Simulation summary

Formula & Symmetry & System & Method & DOS within ~0.4 eV of E$_F$ [states/eV per atom] \\
\hline
Ti4GaC2S & P-6m2 & neutral Ti vacancy (site 1 of 2), 32-atom cell & DFT-r2SCAN & 0.360 \\
LaGa$_3$ & C2/m, #12 & $\mathrm{Zn_{Ga}}$ defect (site 3 of 3), 1 out of 24 & DFT-PBEsol & 0.267 \\